Calculated properties

Q: What does detailed balance with unit sticking on optB88-vdW//rev-vdW-DF2 give for atomic Br adsorbed on Si-terminated tetragonal MoSi2(112) (remark: the same calculation in rev-vdW-DF2 missed its lab check on binding energies)?
A: The lg(k_des/s⁻¹) at T = 200 °C is -20.3, the lg(k_des/s⁻¹) at T = 300 °C is -14.4 and the lg(k_des/s⁻¹) at T = 400 °C is -10.2.

Q: What does detailed balance with unit sticking on rev-vdW-DF2 give for SiH₃CH₂CHCH₂ adsorbed on the (111) facet of NiSi₂ with Si as the terminating layer (remark: this method missed its lab check on binding energies)?
A: The lg(k_des/s⁻¹) at T = 200 °C is 7.6, the lg(k_des/s⁻¹) at T = 300 °C is 9.4 and the lg(k_des/s⁻¹) at T = 400 °C is 10.7.

Task: estimate the detailed balance with unit sticking on r²SCAN+rVV10//rev-vdW-DF2 result for cyclo[C(CH₂CH₃)(SiCl₃)CHCHCHCH] on Ru/Si-terminated CsCl-type RuSi(110) (remark: the same calculation in rev-vdW-DF2 missed its lab check on binding energies).
Answer: lg(k_des/s⁻¹) at T = 200 °C 8.3, lg(k_des/s⁻¹) at T = 300 °C 10.2 and lg(k_des/s⁻¹) at T = 400 °C 11.5

Task: estimate the detailed balance with unit sticking on optB88-vdW//rev-vdW-DF2 result for Al(CH2CHCH2)(N(CH3)2)2 adsorbed on Al/Rh-terminated RhAl(110) (remark: the same calculation in rev-vdW-DF2 missed its lab check on binding energies).
Answer: lg(k_des/s⁻¹) at T = 200 °C -12.6, lg(k_des/s⁻¹) at T = 300 °C -6.6 and lg(k_des/s⁻¹) at T = 400 °C -2.5

Q: What does detailed balance with unit sticking on r²SCAN+rVV10//rev-vdW-DF2 give for chlorine adatom on the (211) surface of rhodium (remark: the same calculation in rev-vdW-DF2 missed its lab check on binding energies; the slab's lower magnetic state isn't used)?
A: The lg(k_des/s⁻¹) at T = 200 °C is -28.4, the lg(k_des/s⁻¹) at T = 300 °C is -21.0 and the lg(k_des/s⁻¹) at T = 400 °C is -15.8.

Q: What does detailed balance with unit sticking on optB88-vdW//rev-vdW-DF2 give for SiH3N(C(CH3)(NCH3))(CH3) adsorbed on Ni/Si-terminated NiSi(010) (axes b < a < c) (remark: the same calculation in rev-vdW-DF2 missed its lab check on binding energies)?
A: The lg(k_des/s⁻¹) at T = 200 °C is -0.1, the lg(k_des/s⁻¹) at T = 300 °C is 3.5 and the lg(k_des/s⁻¹) at T = 400 °C is 6.0.

Task: estimate the detailed balance with unit sticking on rev-vdW-DF2 result for chd adsorbed on Al-terminated RuAl(100) (chd: 1,3-cyclohexadiene) (remark: this method missed its lab check on binding energies).
Answer: lg(k_des/s⁻¹) at T = 200 °C -0.1, lg(k_des/s⁻¹) at T = 300 °C 3.1 and lg(k_des/s⁻¹) at T = 400 °C 5.3

Q: What does detailed balance with unit sticking on r²SCAN+rVV10//rev-vdW-DF2 give for Al(C₂H₅)₂I on the Al-terminated (001) surface of θ-phase CuAl₂ (remark: the same calculation in rev-vdW-DF2 missed its lab check on binding energies)?
A: The lg(k_des/s⁻¹) at T = 200 °C is 0.7, the lg(k_des/s⁻¹) at T = 300 °C is 3.6 and the lg(k_des/s⁻¹) at T = 400 °C is 5.6.

Task: estimate the detailed balance with unit sticking on r²SCAN+rVV10//rev-vdW-DF2 result for CH3CHCH2 adsorbed on Si-terminated Mo3Si(110) (remark: the same calculation in rev-vdW-DF2 missed its lab check on binding energies).
Answer: lg(k_des/s⁻¹) at T = 200 °C 9.4, lg(k_des/s⁻¹) at T = 300 °C 10.8 and lg(k_des/s⁻¹) at T = 400 °C 11.7

Task: estimate the detailed balance with unit sticking on RPBE//rev-vdW-DF2 result for Ru(cymene)(chd) adsorbed on Ru(10-15) (chd: 1,3-cyclohexadiene, cymene: p-cymene) (remark: the same calculation in rev-vdW-DF2 missed its lab check on binding energies).
Answer: lg(k_des/s⁻¹) at T = 200 °C -3.5, lg(k_des/s⁻¹) at T = 300 °C 0.5 and lg(k_des/s⁻¹) at T = 400 °C 3.3

Task: estimate the detailed balance with unit sticking on rev-vdW-DF2 result for SiBr3CH3 adsorbed on Si-terminated NbSi2(10-12) (remark: this method missed its lab check on binding energies).
Answer: lg(k_des/s⁻¹) at T = 200 °C 12.3, lg(k_des/s⁻¹) at T = 300 °C 13.0 and lg(k_des/s⁻¹) at T = 400 °C 13.5

Q: What does detailed balance with unit sticking on optB88-vdW//rev-vdW-DF2 give for SiH₃Br* on Mo(110) (remark: the same calculation in rev-vdW-DF2 missed its lab check on binding energies; some starts fell apart, so it may be short-lived)?
A: The lg(k_des/s⁻¹) at T = 200 °C is -8.8, the lg(k_des/s⁻¹) at T = 300 °C is -4.4 and the lg(k_des/s⁻¹) at T = 400 °C is -1.4.

Q: What does detailed balance with unit sticking on optB88-vdW//rev-vdW-DF2 give for AlCp adsorbed on Al/Sc-terminated Al3Sc(111) (remark: the same calculation in rev-vdW-DF2 missed its lab check on binding energies)?
A: The lg(k_des/s⁻¹) at T = 200 °C is -1.0, the lg(k_des/s⁻¹) at T = 300 °C is 1.9 and the lg(k_des/s⁻¹) at T = 400 °C is 3.9.

Task: estimate the detailed balance with unit sticking on rev-vdW-DF2 result for AlHBr₂ adsorbed on the (110) facet of Al₃Ti with Al as the terminating layer (remark: this method missed its lab check on binding energies).
Answer: lg(k_des/s⁻¹) at T = 200 °C -4.6, lg(k_des/s⁻¹) at T = 300 °C -0.9 and lg(k_des/s⁻¹) at T = 400 °C 1.7

Q: What does detailed balance with unit sticking on r²SCAN+rVV10//rev-vdW-DF2 give for SiI3N(C(CH3)(NCH3))(CH3) adsorbed on Si-terminated IrSi(011) (axes b < a < c) (remark: the same calculation in rev-vdW-DF2 missed its lab check on binding energies; a lower, chelated state may have been missed)?
A: The lg(k_des/s⁻¹) at T = 200 °C is 2.5, the lg(k_des/s⁻¹) at T = 300 °C is 5.6 and the lg(k_des/s⁻¹) at T = 400 °C is 7.8.

Q: What does detailed balance with unit sticking on RPBE//rev-vdW-DF2 give for RhCl(PF₃)₂ on Si-terminated MnP-type RhSi(011), axes b < a < c (remark: the same calculation in rev-vdW-DF2 missed its lab check on binding energies)?
A: The lg(k_des/s⁻¹) at T = 200 °C is -7.8, the lg(k_des/s⁻¹) at T = 300 °C is -3.4 and the lg(k_des/s⁻¹) at T = 400 °C is -0.3.